Calculated properties

## In2LaPd4Sr (P-6m2, #187)
DFT (r2SCAN) results
ω_p (E ∥ a): 5.6 eV
plasma energy along the c axis: 3.4 eV

## Ca2Pd3Ge (R-3m)
DFT (r2SCAN) results
plasma frequency: 4.2 eV
Fermi-surface rms of the electron group velocity: 0.68 ×10⁶ m/s
sum of the spin-up and spin-down DOS at the Fermi energy: 0.27 per eV per atom
electron–phonon coupling constant λ: 0.20
transport EPC parameter: 0.21
energy below which phonons contribute 50% of the transport coupling constant λ_tr: 14 meV

## Ge2Ni9S2 (I-4m2, #119)
DFT (r2SCAN) results
plasma frequency: 2.7 eV
Fermi-surface rms of the electron group velocity: 0.25 ×10⁶ m/s
sum of the spin-up and spin-down DOS at the Fermi energy: 0.57 per eV per atom
electron–phonon coupling constant λ: 0.33
transport EPC parameter: 0.39
energy below which phonons contribute 50% of the transport coupling constant λ_tr: 16 meV

## Rh4AlSi3 (R3)
DFT (r2SCAN) results
plasma frequency: 3.1 eV
Fermi-surface rms of the electron group velocity: 0.28 ×10⁶ m/s
sum of the spin-up and spin-down DOS at the Fermi energy: 0.61 per eV per atom
electron–phonon coupling constant λ: 0.72
transport EPC parameter: 0.77
energy below which phonons contribute 50% of the transport coupling constant λ_tr: 17 meV

## MnCo3Ga4 (P4/mmm)
DFT (PBEsol) results
Drude plasma energy ħω_p in the majority-spin channel: 3.2 eV
Fermi-level DOS of majority-spin electrons: 0.20 per eV per atom
EPC constant λ (majority spin): 0.20
majority-spin transport electron-phonon coupling constant: 0.15
plasma frequency of the minority-spin carriers: 2.1 eV
N(E_F) for minority spin: 0.18 per eV per atom

## Rh2Sb (Pnma, #62)
DFT (r2SCAN) results
ω_p (E ∥ a): 2.2 eV
plasma energy ħω_p in the b direction: 2.5 eV
plasma energy along the c axis: 2.7 eV

## AlHf2N MAX phase
DFT (r2SCAN) results
plasma frequency: 4.4 eV
Fermi-surface rms of the electron group velocity: 0.60 ×10⁶ m/s
logarithmic average phonon frequency ω_log: 23 meV
Allen–Dynes root-mean-square phonon frequency ω_2: 32 meV
product λ⟨ω²⟩ of electron-phonon coupling strength and mean-square phonon energy: 340 meV²
median phonon energy weighted by α²F(ω)/ω: 22 meV

## BNb5Si3 (P63/mcm, #193)
DFT (r2SCAN) results
plasma frequency: 3.6 eV
Fermi-surface rms of the electron group velocity: 0.39 ×10⁶ m/s
sum of the spin-up and spin-down DOS at the Fermi energy: 0.47 per eV per atom
electron–phonon coupling constant λ: 0.47
transport EPC parameter: 0.48
energy below which phonons contribute 50% of the transport coupling constant λ_tr: 22 meV

## niobium tin carbide MAX phase
PBEsol + SOC results
ω_p (E ∥ a): 6.0 eV
plasma energy along the c axis: 4.1 eV

## RhPtSb2 (P-3m1)
PBEsol + SOC results
plasma frequency: 5.9 eV
Fermi-surface rms of the electron group velocity: 0.76 ×10⁶ m/s
sum of the spin-up and spin-down DOS at the Fermi energy: 0.46 per eV per atom
electron–phonon coupling constant λ: 0.66
transport EPC parameter: 0.66
energy below which phonons contribute 50% of the transport coupling constant λ_tr: 8.1 meV

## LiCaSn (P-6m2)
PBEsol + SOC results
ω_p (E ∥ a): 2.4 eV
plasma energy along the c axis: 2.3 eV

## CuPd2Zn3 (P4/mmm, #123)
DFT (r2SCAN) results
plasma frequency: 7.2 eV
Fermi-surface rms of the electron group velocity: 1.04 ×10⁶ m/s
sum of the spin-up and spin-down DOS at the Fermi energy: 0.24 per eV per atom
electron–phonon coupling constant λ: 0.25
transport EPC parameter: 0.26
energy below which phonons contribute 50% of the transport coupling constant λ_tr: 12 meV